DFT results

We ran rev-vdW-DF2 on BuPO3H2 adsorbed on bare Cu(111) (molecularly adsorbed at 0.67 per nm²) and found that its shortest bond length between an O atom of the adsorbate and an Cu atom of the surface is 2.06 angstrom.